r2SCAN+D4 predicts that the (0001) surface of Sb4Te (space group R-3m) has a surface energy per unit area of 0.17 J m-2.
DFT-r2SCAN gives monoclinic IrPd₈Au₃Sn₁₂ intermetallic (space group P2/m) a B0 of 114 GPa.
r2SCAN+rVV10 predicts that the (100) surface of Ba3SrAg8Si4S16 (space group F222) has a surface energy per unit area of 0.50 J m-2.
r2SCAN+rVV10 predicts that the (010) surface plane of orthorhombic gold gallium sulfide AuGaS₂ (space group Ibam) has a surface energy per unit area of 0.20 J m-2.
r2SCAN+U+rVV10 predicts that rhombohedral lutetium copper oxide LuCuO₂ (space group R3̄m) has a total magnetic moment per atom of 0.00 Bohr magnetons per atom.
DFT-HSE06 predicts that rhombohedral ZnAlON (space group R32) has a computed direct band gap of 3.51 eV.
DFT-r2SCAN predicts that rhombohedral Ti₆Rh₃Pd₄GeAs₆ (space group R3) has an E_form of -0.80 eV atom⁻¹.
DFT-r2SCAN gives trigonal TiSi₂N₄ (space group P3̄m1) an E_form of -1.32 eV atom⁻¹.
DFT-r2SCAN predicts that the (100) surface plane of MgCu2-type GdAl₂ has a surface energy per unit area of 1.42 J m-2.
DFT-r2SCAN gives Re2MnB6 (space group Cmcm) a computed energy gap of 0.00 eV.
DFT-r2SCAN gives the (0001) surface plane of rhombohedral yttrium scandium oxide Y₇ScO₁₂ (space group R3̄) an ionization potential of 4.93 eV.
DFT-r2SCAN predicts that rhombohedral scandium hafnium nitride Sc₅Hf₄N₆ (space group R3̄m) has a G of 126 GPa and an elastic modulus (E) of 307 GPa.
DFT-r2SCAN gives trigonal hafnium germanide Hf₁₀Ge₇ (space group P3̄1m) a total magnetic moment per atom of 0.00 Bohr magnetons per atom.
DFT-r2SCAN predicts that hexagonal Ti₃W₂Si₃C (space group P6₃/mcm) (face: (0 0 1)) has a {0001} Wulff area fraction of 3 %.
DFT-r2SCAN predicts that tetragonal FeBe intermetallic (space group P4/mmm) has a B0 of 159 GPa.
DFT-r2SCAN predicts that Ca2As2O7 (space group P-1) has a computed direct band gap of 4.45 eV.